At the HSE06 level, orthorhombic Zr(CN2)2 (Pbcn, #60) shows a calculated energy gap of 3.7 eV.

According to HSE06, Mg3CdS4 (P-43m) has a calculated energy gap of 3.8 eV.

At the r2SCAN level, rhombohedral LaThSbS (R3m, #160) shows a calculated energy gap of 0.0 eV.

At the HSE06 level, rhombohedral Tl2CuMgScTe4 (R3m, #160) shows a calculated energy gap of 1.1 eV.